Calculated properties

We ran rVV10 on cubic Ta₂Co₂₁B₆ (space group Fm3̄m) and found that its D(E) averaged from about 0.4 eV below to about 0.4 eV above E_F is 1.029 states/eV per atom, its spin polarization near E_F is -37.32 % and its largest single-site spin moment (m_max) is 1.575 μB. We ran PBE+D3(BJ) on monoclinic W₂MoReTe₈ (space group Pm) (uniaxial [100] strain of -0.8%) and found that its D(E) averaged from about 0.4 eV below to about 0.4 eV above E_F is 0.359 states/eV per atom, its strain energy is 0.741 meV/atom and its stress along the uniaxial loading direction (positive for tension) is -1.128 GPa. When VMn2 (space group P63/mmc) is calculated with PBEsol (remark: doubtful: the average over energy may be far from the value at the Fermi level itself, and can even change the other way), the D(E) averaged from about 0.4 eV below to about 0.4 eV above E_F is 1.476 states/eV per atom. We ran PBE on monoclinic CoNi₄Si₁₀ (space group C2/m) (+0.5% biaxial strain parallel to (001)) and found that its D(E) averaged from about 0.4 eV below to about 0.4 eV above E_F is 0.233 states/eV per atom, its strain energy is 0.409 meV/atom and its average in-plane stress (tensile positive) is 1.022 GPa. We ran PBEsol on monoclinic Hf₄AuMgAl₆ (space group C2/m) and found that its D(E) averaged from about 0.4 eV below to about 0.4 eV above E_F is 0.571 states/eV per atom. When monoclinic ordered W₀.₅Mo₀.₅Te₂ (space group P2₁/m) (uniaxial [010] strain of -3.6%) is calculated with LDA, the D(E) averaged from about 0.4 eV below to about 0.4 eV above E_F is 0.338 states/eV per atom. We ran PBEsol on orthorhombic ZrTaSi (space group Pnma) and found that its D(E) averaged from about 0.4 eV below to about 0.4 eV above E_F is 0.550 states/eV per atom. When α-Ta5Si3 (space group I4/mcm) is calculated with PBE, the D(E) averaged from about 0.4 eV below to about 0.4 eV above E_F is 0.372 states/eV per atom.